Calculated properties

ordered Cd$_{0.5}$Zn$_{0.5}$S [Pna2$_1$], V$_{\mathrm{Cd}}$, in the growth that favours it most by r²SCAN with HSE06 band edges (remark: further charges may be stable) => formation energy with Fermi level in mid gap 1.79 eV
Ba2Mg3F10 [C2/m], Li on Mg's site, site 4i at 0.32 0 0.98, in the growth that favours it most by r²SCAN with HSE06 band edges (remark: further charges may be stable) => formation energy with Fermi level in mid gap -1.56 eV
SbSiTe₃ [#148], F at the Te position (F_{Te}), in the growth limit that most favours this defect by r²SCAN+rVV10 with HSE06 band edges => formation energy with Fermi level in mid gap 1.38 eV
AgIn$_3$P$_2$Te$_2$ [P$\bar{4}$m2], In$_{\mathrm{Ag}}$, in the growth that favours it most by r²SCAN+rVV10 with HSE06 band edges (remark: further charges may be stable) => formation energy with Fermi level in mid gap 0.51 eV